According to r²SCAN shifted to the HSE06 gap, AuRhF6 in R-3, rhombohedral has a RI at 589 nm (polarization ⊥ c) of 1.36 and a n (E ∥ c, λ = 589 nm) of 1.05.
At the r²SCAN+rVV10 shifted to the HSE06 gap level, Rb2LaAcSe4 in P2/m shows a n(589 nm, E ⊥ ab) of 2.23, a nb(589 nm) of 2.37 and a refractive index along the a axis at 589 nm of 2.37.
At the r²SCAN+rVV10 shifted to the HSE06 gap level, BiInSn2S5 in Cmc21, orthorhombic shows a refractive index along the a axis at 589 nm of 4.48, a nb(589 nm) of 3.65 and a n (E ∥ c, λ = 589 nm) of 4.10.
According to r²SCAN+rVV10 shifted to the HSE06 gap, Cs2KNbPo4 in I-42m, tetragonal has a RI at 589 nm (polarization ⊥ c) of 3.06 and a n (E ∥ c, λ = 589 nm) of 3.11.
At the r²SCAN+rVV10 shifted to the HSE06 gap level, AuSbSe3 in C2/m, monoclinic shows a RI at 589 nm (6° from the c axis) of 2.14, a nb(589 nm) of 4.36 and a refractive index at 589 nm nearly parallel to a* of 3.86.
At the r²SCAN shifted to the HSE06 gap level, YVRh2Bi2 in Pmn21 shows a refractive index along the a axis at 589 nm of 5.44, a nb(589 nm) of 5.57 and a n (E ∥ c, λ = 589 nm) of 5.01.
At the r²SCAN shifted to the HSE06 gap level, Na2RhTeO6 in R3 shows a RI at 589 nm (polarization ⊥ c) of 2.80 and a n (E ∥ c, λ = 589 nm) of 2.12.
At the r²SCAN+U+rVV10 shifted to the HSE06 gap level, C12H18Co3N4O18 in P-1, triclinic shows a refractive index at 589 nm in a direction 30° from the a axis of 1.55, a RI at 589 nm (9° from the c axis) of 1.94 and a principal refractive index at 589 nm (36° from b) of 1.95.
At the r²SCAN shifted to the HSE06 gap level, SrSO4 in Pnma, orthorhombic shows a refractive index along the a axis at 589 nm of 1.63, a nb(589 nm) of 1.62 and a n (E ∥ c, λ = 589 nm) of 1.61. In experiments on it, the refractive index is 1.622 (celestine) and the refractive index is 1.62 (celestite, at 589 nm, birefringent).
According to r²SCAN+U shifted to the HSE06 gap, La2CuMnO6 in C2/m, monoclinic has a refractive index at 589 nm in a direction 46° from the a axis of 2.38, a nb(589 nm) of 2.42 and a RI at 589 nm (12° from the c axis) of 2.47.
At the r²SCAN+rVV10 shifted to the HSE06 gap level, Zn4MnTe5 in Cm, monoclinic shows a RI at 589 nm (30° from the c axis) of 2.95, a refractive index at 589 nm in a direction 60° from the a axis of 2.97 and a principal refractive index at 589 nm (10° from b) of 2.97.
According to r²SCAN+rVV10 shifted to the HSE06 gap, Cs4SiS4 in P42/nmc, tetragonal has a RI at 589 nm (polarization ⊥ c) of 1.96 and a n (E ∥ c, λ = 589 nm) of 1.95.